DFT results

formula, space group, system, method, remark, result
beta-Si3N4, P63/m, "interstitial Ti, charge +1, spin 3/2, about S6 symmetry, nucleus: N with 3 Si at 1.73 to 1.74 Å, 3.28 Å from the atom with the most spin, mean of 6 alike", hybrid DFT (HSE06), -, ¹⁴N principal hyperfine coupling constant (smallest in magnitude) 1.40 MHz; principal component of A(¹⁴N) with the second-largest magnitude 1.42 MHz; ¹⁴N hyperfine A-tensor eigenvalue with the largest absolute value 2.39 MHz; core spin-polarisation contribution to the ¹⁴N Fermi contact term -0.15 MHz
gaseous GaEt, -, name: ethylgallium, r2SCAN-D4//ωB97X-D3(BJ), not checked against measurements, adiabatic IE 7.25 eV
the gas-phase dissociative electron attachment e⁻ + InMe2(NH3) → InMe(NH3)⁻ (as loosely held pieces) + CH3, -, -, r2SCAN-D4//ωB97X-D3(BJ), not checked against measurements, thermochemical threshold at 0 K 1.13 eV
Si3Ge (space group P-4m2) with 12.5% of the Ge atoms replaced by C (1.5×10²¹ cm⁻³), -, "ordered alloy, periodically repeated neutral dopants, lattice constants fixed at the undoped r2SCAN values, no SOC", TASK on r2SCAN geometries, not checked against measurements, "VBM shift upon doping, with host-core alignment -0.034 eV; Bloch character retained by the valence band edge 91 %; C character at the top of the valence band 2.5 %; ΔEC on doping (host-core aligned) -0.018 eV; conduction-band-edge spectral weight after doping 90 %; C character of the CBM 4.7 %"
gas-phase dissociative electron attachment e⁻ + Zr(NMe2)2(OH)2 → Zr(NMe2)(OH)2⁻ + NMe2, -, -, ωB97M-V//ωB97X-D3(BJ), not checked against measurements, thermochemical threshold at 0 K 3.49 eV
"loss of one H atom from adsorbed AlHCl2 to the Al/Co-terminated CoAl(110) surface, leaving AlCl2* and H*", -, -, r2SCAN+rVV10//rev-vdW-DF2, this method puts whole depositions too far uphill; the slab's lower magnetic state isn't used, energy of reaction with all species adsorbed separately -0.23 eV
V_O containing one H in amorphous In_2Ga_3Zn_1O_x, -, "+1 charge state, H–Ga and H–In bond lengths 1.60 and 1.89 Å, shortest H···O distance 2.53 Å", DFT (r2SCAN), a learned potential made the glass; this method's wavenumbers just missed their lab check, harmonic ν_max of H 1950 cm-1; Bader charge on H -0.44 e
single N-for-O substitution in an amorphous oxide with cation composition In:Ga:Zn = 4:2:3, -, "charge 0, with N bonded to Ga at 1.86 Å, Zn at 1.96 Å, Zn at 2.00 Å, In at 2.23 Å", DFT (r2SCAN), a learned potential made the glass, Bader partial charge on that nitrogen -1.28 e